First-principles data

1. SrHI, S$_{I}$ defect in a sheet, 1 in 8: r2SCAN+rVV10 (remark: doubtful) E$_{vac}$ − E$_{CBM}$ 5.88 eV
2. monoclinic GeO2 [P21/c], (001) surface, 7.0 Å film: DFT (r2SCAN) E$_{vac}$ − E$_{CBM}$ 5.15 eV
3. Bi$_{2}$SSe$_{2}$, Vac$_{Se}^{0}$ defect (3-fold site) in a sheet, 35-atom cell: DFT-LDA (remark: doubtful) E$_{vac}$ − E$_{CBM}$ 5.37 eV
4. Sr$_{2}$AsI, film, in (11-20) orientation,, about 9 Å thick (on the ordered crystal's own axes), with N for the outermost As: BEEF-vdW E$_{vac}$ − E$_{CBM}$ 2.33 eV